Formula, Space group, Functional, Result
Ca₃Fe₂O₅Br₂, Imm2, r2SCAN+U, crystallographic density Dx 4.04 g cm⁻³; E_compound − E_competing phases 9 meV atom⁻¹
CrVCl₄, C2/c, r2SCAN+U+rVV10, crystallographic density Dx 3.04 g cm⁻³
InF (indium(I) fluoride), P4/nmm, r2SCAN+U, formation energy -1.81 eV per atom
Ba₂NiTaO₆, Fm-3m, r2SCAN+U, crystallographic density Dx 7.73 g cm⁻³; DOS at EF 0.169 per eV per atom
Mn₂RuPt, Fm-3m, DFT (PBE), crystallographic density Dx 11.94 g cm⁻³; E_compound − E_competing phases 121 meV atom⁻¹; cohesive energy (E_coh) 5.14 eV per atom; DOS at EF 1.10 per eV per atom
Mo₈P₅, Pm, r2SCAN meta-GGA, formation energy -0.52 eV per atom
Cs2ReCl2F4, C2/m, r2SCAN+rVV10, formation energy -2.41 eV per atom
RbFe2F6, Imma, r2SCAN+U, largest local moment 4.06 μ_B; μ_0M_s 0.00 T; energy advantage of parallel spin alignment over the best alternative arrangement -40 meV per magnetic atom